Simulation summary

r2SCAN ΔSCF predicts that an O atom (neighbours Ga at 1.85 Å (which has 4 O), Ga at 1.86 Å (4 O), Ga at 1.88 Å (4 O)) in amorphous Ga2O3 (defect-free, quenched sample 2) (remark: not checked against measurements; a learned potential made the glass) has an O 1s core-level shift (CLS) from the mean O binding energy in the pristine film of 0.37 eV.
harmonic transition-state theory on RPBE//rev-vdW-DF2 predicts that the reaction SiClOC(CH3)(CHC(CH3)(O))* → acac* + SiCl* on Ni/Si-terminated NiSi(010) (axes b < a < c) (acac: acetylacetonate) has a 200 °C forward rate constant, log10(k/s⁻¹) of 10.9, a 300 °C forward rate constant, log10(k/s⁻¹) of 11.4, a 400 °C forward rate constant, log10(k/s⁻¹) of 11.7 and a lg(k_rev/s⁻¹) at 300 °C, site-normalised, unit coverages of 6.8.
PBE0-D3(BJ)//ωB97X-D3(BJ) predicts that the formation of MoOF₃ and SiCl₃F from MoOF₄ and SiCl₃ via gas-phase abstraction (remark: the same calculation in ωB97M-V missed its lab check on activation energies; part of the path wasn't followed, so the barrier may be higher) has a transition-state enthalpy at 298 K (relative to the separated reactants, doublet path) of -15.4 kJ/mol.
ωB97X-D3(BJ) predicts that gaseous InH2F⁺ (doublet, rearranged, cation of: fluorodihydridoindium) has an ω_harm (mode 1 of 6, numbered by increasing wavenumber) of 155 cm⁻¹, an ω_harm (mode 2 of 6, numbered by increasing wavenumber) of 192 cm⁻¹, an ω_harm (mode 3 of 6, numbered by increasing wavenumber) of 231 cm⁻¹, an ω_harm (mode 4 of 6, numbered by increasing wavenumber) of 247 cm⁻¹, an ω_harm (mode 5 of 6, numbered by increasing wavenumber) of 1363 cm⁻¹ and an ω_harm (mode 6 of 6, numbered by increasing wavenumber) of 3983 cm⁻¹.
PBE0-D3(BJ) gives gaseous ZrFCl3 a coordination bond length Zr-F, central atom to ligand of 1.873 Å, a coordination bond length Zr-Cl, central atom to ligand of 2.323 Å, an intrinsic atomic orbital partial charge on the central zirconium of 1.46 e and a QTAIM charge on the central Zr of 2.48 e.
ωB97M-V/SMD//B3LYP-D4 gives the first transition state in the aqueous cleavage of the Hf-N bond of Hf(OH)3-NH2 (a cluster model of the oxidised surface of a nitride of Hf) by H2O2 (keeping its O-O bond) (3 further explicit waters, etchant at 1 mol/L, a path on which the metal first binds the new group; at this point: Hf-O forms) a WBI(Hf–N_leaving) of 0.33, a charge of the central Hf in Knizia's intrinsic atomic orbital scheme of 1.79 e, a leaving N atom charge (IAO) of -0.80 e and a forming-bond Hf–O Wiberg index of 0.04.
LAK on r2SCAN geometries predicts that the 12 Ga atoms in amorphous mixed oxide of indium, gallium and zinc in the atomic proportions 1:1:4 (defect-free, melt-quenched sample 4) (remark: such values missed their lab check; a learned potential made the glass) has a mean abs(C_Q) of Ga-71 over all sites of 15.6 MHz.
r2SCAN+rVV10 predicts that Be/Hf co-substituted wurtzite AlN with cation-site fractions of 12.5% Be and 12.5% Hf (zero stress, one Al₃₆Be₆Hf₆N₄₈ special quasirandom structure (SQS)) has an ECN of Al of 4.0, an average bond length of Al of 1.892 Å, an ECN of Hf of 4.0, an average bond length of Hf of 2.035 Å, an ECN of Be of 3.8 and an average bond length of Be of 1.825 Å.
r2SCAN+rVV10 gives the (111) surface of cubic bixbyite Y₂O₃, initially clean, after substitution of 2 Cl for each of 3.1 O atoms per nm² (simulation cell with a 1.94 nm² cross-section parallel to the surface) (remark: a rebuilt layer, which a real surface needn't reach) a vacuum potential energy step change from the unmodified surface, relative to the deep-slab potential of 1.49 eV.
LAK ΔSCF on r2SCAN geometries predicts that a Zn atom (neighbours O at 1.87, 1.89 and 1.90 Å; nearest metal Zn at 2.70 Å; 2.41 Å from the defect) at an O vacancy (charge +2; the missing O was bonded to 1 In, 1 Ga and 2 Zn; nearest metals Zn at 2.4 Å, In at 2.4 Å, Zn at 2.6 Å, Ga at 2.8 Å and Ga at 3.6 Å) in amorphous mixed oxide of indium, gallium and zinc in the atomic proportions 1:1:2 (remark: not checked against measurements; a learned potential made the glass; includes a lasting rearrangement of the glass; without the cell's charged background, about 0.2 eV higher per unit of positive charge) has a Zn 2p core-level shift (CLS) from the mean Zn binding energy in the pristine film of 0.93 eV.
DFT (r2SCAN) gives an O atom (bonded to 1 Ga and 3 Zn; 2.74 Å from the defect) at interstitial H (charge -1; as H on metal; nearest metals Zn at 1.7 Å, In at 1.9 Å, Ga at 3.1 Å, Ga at 3.4 Å and Zn at 3.4 Å) in a-InGaZnO₄ at a low density of 5.53 g/cm³ (remark: such values missed their lab check; a learned potential made the glass; usually not the lowest form at this charge) a ¹⁷O quadrupole coupling constant (C_Q) of -2.31 MHz and an asymmetry ηQ of the quadrupole coupling tensor of 0.51.
RPBE predicts that the Al surface vacancy on Os₂Al₃-structured Ru₂Al₃(103) with mixed Al–Ru termination (bulk-terminated, minimum-surface-energy termination) (remark: not checked against measurements; uses lower magnetic states in which it wasn't relaxed) has an effective formation energy at 300 °C relative to the stoichiometric bulk crystal of 0.79 eV.
r2SCAN+rVV10 gives titanium-doped ZrO₂ in the polar Pca2_1 phase, Ti on 6.25% of cation sites ((111) layer biaxially strained by -2%, one Zr₃₀Ti₂O₆₄ quasirandom cell, no configurational averaging) a volume per cation site of 32.78 Å3, an avg. polar displacement of anions vs. ideal fluorite lattice sites of 0.305 Å and a mean biaxial stress (tension positive) of -8.2 GPa.
rev-vdW-DF2 on r2SCAN+rVV10 geometries predicts that one W atom on free-standing graphene with a trivacancy (remark: the same calculation in r2SCAN+rVV10 missed its lab check) has a binding energy at the most stable site, relative to the free atom (positive = bound) of 9.93 eV and an energy at the global minimum site vs. adatom on the pristine sheet of -9.25 eV.
LAK + Boltzmann transport with a constant mean free path predicts that B2 ScPt (r2SCAN-relaxed structure) (remark: the same calculation in r2SCAN missed its lab check; the lattice has imaginary phonons at 295 K in one or more functionals) has an ordinary Hall effect (OHE) coefficient at 295 K (weak field, negative for electrons) of -0.046 ×10⁻¹⁰ m³/C.
rev-vdW-DF2 predicts that the reaction cod* + O* → cyclo[CCH2CH2CHCHCH2CH2CH]* + OH* on Ru(0001) (cod: 1,5-cyclooctadiene) (remark: not checked against measurements) has an energy change of the surface reaction, each species adsorbed on its own of 0.30 eV.
r2SCAN+rVV10 gives Ti in place of Hf at the 180° domain wall on (010) in polar orthorhombic (Pca21) Hf0.5Zr0.5O2 (with the tetragonal pattern reversed and the polar layers in register, which is locally Pbca, cations ordered in planes that alternate along c, charge 0, defect at (0, 0, 0) of the non-polar parent's cell, one defect per 53 Å² of wall) a shortest bond distance around Ti at the energetically preferred domain-wall site of 1.88 Å, a q_Bader(Ti) at the most stable domain-wall site of 2.36 e, a d_min(Ti) in the preferred domain of 1.87 Å and a Bader charge of Ti in its preferred domain of 2.36 e.
optB88-vdW//rev-vdW-DF2 gives the reaction Ir(acac)(CO)2(g) → Ir(s) + 3/2 C2H2(g) + 4 CO(g) + 2 H2(g) (acac: acetylacetonate) (remark: this method missed its lab check, putting depositions too far uphill) a reaction energy (electronic) of 7.86 eV, a free energy change of the reaction at 200 °C, 1 bar of each gas of 2.52 eV, a free energy change of the reaction at 300 °C, 1 bar of each gas of 1.58 eV and a free energy change of the reaction at 400 °C, 1 bar of each gas of 0.63 eV.
r2SCAN ΔSCF on r2SCAN+rVV10 geometries predicts that a Cl atom (in Cl2H3HfN2; bonded to Hf; accepting an H bond from N; one of 2 alike) of the adsorbed product of the step N-HfCl3* + N2H4 → N-HfCl2(NHNH2)* + HCl (earlier: HfCl4 binds at N-H and loses Cl as HCl) on β-Si3N4(0001) with 6.0 NH2 and 6.0 NH per nm² (coverage 0.67 per nm²) (remark: its lab check passed, but had no case like this; the product may have lower forms) has a Cl 2p3/2 BE (vs. E_vac of the adsorbate-free surface, one-point calibration to experiment) of 202.04 eV.
hybrid DFT (HSE06) predicts that polar orthorhombic (Pca21) ZrO2 with Ca on 6.25% of the cation sites and compensating vacancies on 3.12% of the O sites (stress-free, one quasi-random Zr30Ca2O62 cell, single domain, axis 1 the long one and 3 along the polarization as counted from fluorite) (remark: not checked against measurements; the polar phase is strongly distorted) has a piezo coefficient d33 of 0.9 pm/V, a piezo coefficient d31 of 4.9 pm/V, a piezo coefficient d32 of -4.7 pm/V, a piezo coefficient d15 of 2.6 pm/V, a piezo coefficient d24 of 12.1 pm/V and a d33,f of a substrate-clamped film along the c axis of 0.58 pm/V.
r2SCAN+rVV10 predicts that the (101) surface of ferroelectric orthorhombic Hf₀.₅Zr₀.₅O₂ (Pca2_1) (polar axis c, with water at a chemical potential of -1.0 eV from a free molecule's energy at 0 K, lowest termination found, mean of both sides, with H⁺ taken off on the polarization's positive face and H⁺ added on its negative one) (remark: not checked against measurements) has a water coverage of 8.2 H2O per nm².
DFT-LDA predicts that Hf-substituted perovskite SrTiO₃ (1 Hf on Ti sites per 4 formula units) ((001) epitaxial film at a biaxial misfit strain of +1%, P1 phase, pseudocubic axes chosen so that a ≤ b) (remark: the same calculation in PBEsol on the r2SCAN+rVV10 structure missed its lab check; for one orientation of the dopants) has an optical dielectric constant along the a axis of 5.52, a b-axis optical permittivity of 5.51 and an ε^∞_cc of 5.59.
a mean-field microkinetic model on optB88-vdW//rev-vdW-DF2 (worse than guessing on published processes) gives thermal ALD of Al3Sc on Al/Sc-terminated Al3Sc(111) from ScBr3, then Al(CH3)3, then H2 (doses: 10 Pa for 2 s then 100 Pa for 10 s then 100 Pa for 10 s, with 5 s purges) (remark: this model missed its lab check; saturation is unsure, as dense layers rebuild the surface; growth, with solid C favoured; the co-reactant alone keeps depositing its own metal) a net areal density of Al atoms added per cycle at 400 °C of 2.2 atoms/nm² and a net areal density of Sc atoms added per cycle at 400 °C of 0.59 atoms/nm².
harmonic transition-state theory on RPBE//rev-vdW-DF2 gives loss of one Cl atom from adsorbed AlBrCl to the surface, forming AlBr* and Cl*, on Al-terminated Al₃Ta(110) a 200 °C forward rate constant, log10(k/s⁻¹) of 7.2, a 300 °C forward rate constant, log10(k/s⁻¹) of 8.1 and a 400 °C forward rate constant, log10(k/s⁻¹) of 8.8.
ωB97M-V with measured sublimation enthalpies and rev-vdW-DF2's formation energy of the solid gives the reaction Ti(CH3CH(CH3)O)4(g) + 2 SiCl4(g) + 2 H2(g) → TiSi2(s) + 4 CH3C(CH3)O(g) + 8 HCl(g) (remark: this method missed its lab check) a ΔH_298K for the reaction of 10.44 eV.
scalar-relativistic r2SCAN gives an isolated neutral H–In atom pair (different orbitals for different spins, lowest state found) a 2M_S at R = 1.2 Å of 0.00, a 2M_S at R = 1.3 Å of 0.00 and a 2M_S at R = 1.4 Å of 0.00.
DFT-LDA predicts that polar orthorhombic (Pca21) HfO₂ with Y on 12.5% of the cation sites and compensating vacancies on 3.12% of the O sites (σ = 0, Hf₂₈Y₄O₆₂ SQS (one configuration), monodomain, direction 1 = longest axis, direction 3 = +P defined from the fluorite structure) (remark: not checked against measurements) has an elastic stiffness constant C44 of 76 GPa, an elastic stiffness constant C55 of 65 GPa and an elastic stiffness constant C66 of 105 GPa.
HSE06 on r2SCAN+rVV10 geometries predicts that Y_Ga at the 180° (21-30) domain wall in wurtzite GaN (IDB* inversion domain boundary, kinks every 2½ unit cells, wall step by motion of these kinks, defect charge 0, 1 defect per 87 Å² of wall) (remark: not checked against measurements) has a defect–wall interaction energy, with attraction counted as positive of 0.148 eV and an energy difference between the two domains (absolute value) of 0.000 eV.
r2SCAN-D4//ωB97X-D3(BJ) predicts that gaseous MoEt (name: ethylmolybdenum) (remark: not checked against measurements) has a vertical IP of 7.35 eV, an adiabatic ionisation potential (AIP) for forming the rearranged cation of 6.77 eV, an E(neutral) − E(anion) with both at the neutral equilibrium geometry of 0.31 eV, an electron affinity E(optimized neutral) − E(optimized anion) of 0.33 eV and a vertical detachment energy of the anion of 0.33 eV.
DFT (r2SCAN) predicts that a Zn atom (bonded to 4 O at 1.89 to 2.02 Å) in amorphous In-Ga-Zn oxide (In:Ga:Zn = 3:1:2) (defect-free, quenched sample 1) (remark: such values missed their lab check; a learned potential made the glass) has a C_Q(⁶⁷Zn) of 17.9 MHz and an asymmetry ηQ of the quadrupole coupling tensor of 0.19.
PBE0-D3(BJ) gives gaseous PbBr (remark: spin-orbit coupling is treated only roughly) a coordination bond length Pb-Br, central atom to ligand of 2.600 Å, an intrinsic atomic orbital partial charge on the central lead of 0.35 e and a QTAIM charge on the central Pb of 0.54 e.
optB88-vdW//r2SCAN+rVV10 predicts that the reaction [C2H5S]* + Ru(EtCp)2 → EtCp* + [C2H5S]Ru(EtCp) (Ru(EtCp)2 = bis(ethylcyclopentadienyl)ruthenium) at a full inhibitor layer of ethanethiol (bound by EtSH → C2H5S* + ½ H2; 6.1 per nm²), less one molecule per cell, on clean copper (111) surface (cell footprint 1.48 nm²) (remark: not checked against measurements; a lower path may exist; from a constrained structure, not a true saddle) has a transition-state energy relative to the separated reactants of 3.25 eV and a transition-state energy relative to the adsorbed state of 4.26 eV.